Computed values

elementary step CCHCHCCCHO* + * → CCHCHCCCO* + H* on Rh(211); harmonic transition-state theory on RPBE//rev-vdW-DF2; log10 of the forward rate constant in s⁻¹ at 200 °C 5.9; log10 of the forward rate constant in s⁻¹ at 300 °C 7.1; log10 of the forward rate constant in s⁻¹ at 400 °C 8.0; log10 of the backward rate constant in site⁻¹ s⁻¹ at 300 °C and unit coverages 7.1
elementary step CH₂CHC(C)O* + * → CHCHC(C)O* + H* on Mo(321); harmonic transition-state theory on RPBE//rev-vdW-DF2; log10 of the forward rate constant in s⁻¹ at 200 °C 7.8; log10 of the forward rate constant in s⁻¹ at 300 °C 8.7; log10 of the forward rate constant in s⁻¹ at 400 °C 9.3; log10 of the backward rate constant in site⁻¹ s⁻¹ at 300 °C and unit coverages 5.4
H transfer from adsorbed CH₃CH₂CH₃ to the Si/Ti-terminated C54-TiSi₂(131) surface (unit cell with a < b < c) to give CH₃CHCH₃* and H*; harmonic transition-state theory on RPBE//rev-vdW-DF2; log10 of the forward rate constant in s⁻¹ at 200 °C 1.5; log10 of the forward rate constant in s⁻¹ at 300 °C 3.4; log10 of the forward rate constant in s⁻¹ at 400 °C 4.7; log10 of the backward rate constant in site⁻¹ s⁻¹ at 300 °C and unit coverages 8.9; log10 of the reaction probability per gas-surface collision at 300 °C -12.4
the reaction CH* → C* + H* on Si-terminated tetragonal MoSi2(112); harmonic transition-state theory on RPBE//rev-vdW-DF2 (remark: the surface itself rearranges); log10 of the forward rate constant in s⁻¹ at 200 °C -5.6; log10 of the forward rate constant in s⁻¹ at 300 °C -2.3; log10 of the forward rate constant in s⁻¹ at 400 °C 0.0; log10 of the backward rate constant in site⁻¹ s⁻¹ at 300 °C and unit coverages 5.1
CH₃NC(CH₂)NCH₃* dissociation to CH₃NCNCH₃* and CH₂* on Si-precovered, Si-terminated CoSi₂(111) (16.1 added atoms/nm²), 1.12 nm² surface supercell; harmonic transition-state theory on optB88-vdW//rev-vdW-DF2 (remark: the same calculation in rev-vdW-DF2 missed its lab check on clean surfaces' barriers; the barrier may be too high, as the path starts above the reactants' lowest state; the surface itself rearranges); log10 of the forward rate constant in s⁻¹ at 200 °C -5.4; log10 of the forward rate constant in s⁻¹ at 300 °C -2.0; log10 of the forward rate constant in s⁻¹ at 400 °C 0.4; log10 of the backward rate constant in site⁻¹ s⁻¹ at 300 °C and unit coverages 6.3
the reaction Ir(cyclo[CCHCHCHCH])(C2H4)2* → Ir(C2H4)2* + cyclo[CCHCHCHCH]* on Ir(111); harmonic transition-state theory on optB88-vdW//rev-vdW-DF2 (remark: the same calculation in rev-vdW-DF2 missed its lab check on barriers; the saddle has no imaginary mode on a rigid slab; the saddle is mainly another motion than the bond's breaking); log10 of the forward rate constant in s⁻¹ at 200 °C 6.3; log10 of the forward rate constant in s⁻¹ at 300 °C 7.6; log10 of the forward rate constant in s⁻¹ at 400 °C 8.5; log10 of the backward rate constant in site⁻¹ s⁻¹ at 300 °C and unit coverages 11.3
reaction Ru(dmbd)(CO)3* + O* → Ru(dmbd)(CO)2* + CO2* on Ru(0001) precovered with 5.0 O per nm², 1.59 nm² cell, dmbd: 2,3-dimethylbutadiene; harmonic transition-state theory on optB88-vdW//rev-vdW-DF2 (remark: the same calculation in rev-vdW-DF2 missed its lab check on clean surfaces' barriers; only an estimate, as no saddle converged; may be too fast, as any rise to the separated fragments isn't counted); log10 of the site-normalized forward rate constant in s⁻¹ at unit coverages, 200 °C -4.9; log10 of the site-normalized forward rate constant in s⁻¹ at unit coverages, 300 °C -1.6; log10 of the site-normalized forward rate constant in s⁻¹ at unit coverages, 400 °C 0.8
reaction ScCp2Cl* → Sc(cyclo[CCHCHCHCH])CpCl* + H* on Al/Sc-terminated Al3Sc(111); harmonic transition-state theory on r²SCAN+rVV10//rev-vdW-DF2 (remark: the same calculation in rev-vdW-DF2 missed its lab check on barriers); log10 of the forward rate constant in s⁻¹ at 200 °C 8.0; log10 of the forward rate constant in s⁻¹ at 300 °C 8.7; log10 of the forward rate constant in s⁻¹ at 400 °C 9.3; log10 of the backward rate constant in site⁻¹ s⁻¹ at 300 °C and unit coverages -0.3; log10 of the reaction probability per gas-surface collision at 300 °C 0.0